Calculated properties

PBEsol ΔSCF on r²SCAN+rVV10 geometries gives a Zn atom (in C2H5Zn; bonded to C, and to 2 N of the surface) of the adsorbed product of the step N-H* + ZnEt2 → N-ZnEt* + C2H6 on AlN(10-10), with one NH2 on each top Al and one H on each top N (coverage 1.08 per nm²) (remark: its lab check passed, but had no case like this; its calibration, in a metal, may not carry over; the product may have lower forms) a Zn 2p3/2 binding energy (referenced to the vacuum level of the adsorbate-free surface, calibrated to one measured line) of 1025.97 eV.
r²SCAN + T-matrix and Boltzmann transport predicts that interstitial Cu (Cu<sub>i</sub>) in baddeleyite-type hafnium dioxide (q = +1, without scattering by free carriers, defect density 1e20 cm^-3, a < b < c setting) (remark: this method missed its lab check on dopants that give free carriers; the defect's scattering is probably a little low; the host's anharmonic force constants fit less well than usual) has an a-axis phonon thermal conductivity at 300 K of 11.5 W m-1 K-1, a b-axis lattice thermal conductivity κ<sub>lat</sub> at 300 K of 12.7 W m-1 K-1 and a lattice thermal conductivity κ<sub>L</sub> along c* at 300 K of 9.80 W m-1 K-1.
B2GP-PLYP-D3(BJ)//ωB97X-D3(BJ) gives the gas-phase dissociative ionization e⁻ + PtCl2(tmeda) → PtCl2 + tmeda⁺ + 2 e⁻ (tmeda: tetramethylethylenediamine) (remark: not checked against measurements) a minimum energy thermochemically required for the reaction at 0 K of 10.65 eV.
r2SCAN gives ZnTe (F-43m) with Cl on 6.25% of the Te sites (1.1×10²¹ cm⁻³) (periodic array of neutral dopants, at the undoped r2SCAN+rVV10 lattice, site symmetry -43m) (remark: not checked against measurements) an average first-shell distance around chlorine of 2.624 angstrom, a Cl off-center displacement of 0.00 angstrom and an avg. NN bond length of the replaced host atom (undoped) of 2.633 angstrom.